First-principles data

Task: estimate the PBEsol result for a neutral O vacancy (next to 1 Si) in Hf2GeSiO8 (I-4m2) (36-atom cell, from the pure elements).
Answer: formation energy E_f 5.82 eV

Task: estimate the PBE result for the (100) surface of Co2HfSi2 (I4/mmm) (7.4 Å film) (remark: doubtful: it includes the strain energy of another functional's geometry).
Answer: surface energy σ 2.57 J/m2

Task: estimate the PBE+D3(BJ) result for In6Te5S (Cm).
Answer: effective mass of electrons 0.11 m_0

Q: What does PBE give for SnGeSTe(11-20) (R3m) (8.2 Å film)?
A: The conduction band minimum below the vacuum level is 3.94 eV.

Q: What does r²SCAN give for Mg2ZnO3 (P-3m1)?
A: The a-axis lattice constant is 2.991 Å and the lattice constant c is 14.61 Å.

Q: What does PBEsol give for RhPt(11-20) (R-3m) (6.8 Å film)?
A: The density of electronic states g(E) within roughly 0.2 eV on either side of the Fermi level is 1.877 states/eV per atom.

Q: What does r²SCAN give for NaLiPt4 (F-43m) (remark: doubtful)?
A: The density of electronic states g(E) within roughly 0.4 eV on either side of the Fermi level is 0.371 states/eV per atom.

Q: What does LDA give for C_B in Mo5B2Si (Fmmm) (1 in 8)?
A: The density of electronic states g(E) within roughly 0.4 eV on either side of the Fermi level is 0.610 states/eV per atom.

Q: What does PET-OMAD-S (machine-learned potential) give for WSiGe (Cmmm)?
A: The mean atomic volume is 14.1 Å³/atom.

Q: What does EAM (force field) give for the (001) surface of TiAl4 (Immm) (14.0 Å film)?
A: The surface energy σ is 0.90 J/m2.

Task: estimate the LDA result for Ag2TaNbO6(11-20) (R-3) (8.2 Å film).
Answer: valence band maximum below the vacuum level 6.29 eV

Task: estimate the PBE+D3(BJ) result for Bi_Sn in SnGe2O6 (C2/c) (1 in 4) (remark: doubtful: it includes the strain energy of another functional's geometry).
Answer: substitution energy 2.36 eV

Q: What does B3LYP give for a neutral Ga vacancy (site 4 of 4) in InGa2N3 (P3m1) (36-atom cell)?
A: The calculated width of the largest electronic gap close to E_F is 0.896 eV, the calculated energy of the lowest unoccupied state relative to the highest occupied state is 0.896 eV, the cell spin magnetic moment is 2.998 μ_B and the maximum local spin moment is 0.513 μ_B.

Task: estimate the r2SCANh result for the (100) surface of HfSi4C5 (I-4) (10.6 Å film) (remark: doubtful: the step to a band edge, which was taken from another method's bands, may not hold here).
Answer: valence band maximum below the vacuum level 5.38 eV

Q: What does PBEsol give for Au_Ni (site 2 of 4) in MnFe2Ni9 (P4/mmm) (11.1% Au)?
A: The a-axis lattice constant is 3.599 Å, the lattice constant c is 10.48 Å, the ⟨d⟩ from the doped site to its 12 NNs is 2.595 Å and the volume change per atom is 5.828 %.

Q: What does r²SCAN give for Ti2CN(11-20) (R-3m) (7.5 Å film)?
A: The density of electronic states g(E) within roughly 0.2 eV on either side of the Fermi level is 0.316 states/eV per atom.